SiC (No. 216), full screw dislocation, Burgers vector 1/2⟨110⟩, line along ⟨110⟩, core structure: glide set, reconstructed with a double period, dipole array with cores 15 Å apart
functional: HSE06 on r²SCAN geometries
remark: not checked against measurements
line energy (core and elastic parts): 1.983 eV/Å

C (No. 227), intrinsic Frank partial, Burgers vector 1/3⟨111⟩, line along ⟨110⟩, fault plane (111), core structure: 5/7 ring, with every atom fourfold, dipole array with cores 11 Å apart
functional: dielectric-dependent r²SCAN hybrid on r²SCAN geometries
remark: not checked against measurements
line energy (core, elastic and stacking fault parts): 4.007 eV/Å